| compound | theory | Coulomb parameter μ |
|---|---|---|
| gamma AlTi | a calculation of the electrons' pair interaction (RPA screening on LDA's bands) | 0.38 |